Simulation summary

Within DFT-HSE06, Zr2AuZn [Cmmm, no. 65] is found to have a transverse speed of sound in a polycrystal of 2.317 km/s and an elastic Debye temperature of 288.7 K.

Within PET-OMAD-S (machine-learned potential), ordered K0.25Na1.75Se [P-43m, no. 215] is found to have a transverse speed of sound in a polycrystal of 2.091 km/s and an elastic Debye temperature of 230.3 K.

ordered Hg0.25Mg0.75Te0.5Se0.5 [Amm2, no. 38] was studied in SevenNet-0+D3(BJ) (machine-learned potential), where its transverse speed of sound in a polycrystal equals 1.582 km/s and its elastic Debye temperature equals 171.3 K.

Al3As2Sb [P3m1, no. 156] was studied in DFT-PBEsol, where its transverse speed of sound in a polycrystal equals 2.987 km/s and its elastic Debye temperature equals 339.1 K.

Within PET-OMAD-S (machine-learned potential), VMo2N3 [R32, no. 155] is found to have a transverse speed of sound in a polycrystal of 4.331 km/s and an elastic Debye temperature of 682.1 K.

SrAg2SiS3Se [P1, no. 1] was studied in DFT-HSE06, where its transverse speed of sound in a polycrystal equals 1.847 km/s and its elastic Debye temperature equals 217.4 K.

GaAl2N2As [P21, no. 4] was studied in DFT-r2SCAN, where its transverse speed of sound in a polycrystal equals 4.260 km/s and its elastic Debye temperature equals 587.9 K.

GaTaO4 [Cmmm, no. 65] was studied in DFT-r2SCAN, where its transverse speed of sound in a polycrystal equals 3.736 km/s and its elastic Debye temperature equals 558.6 K.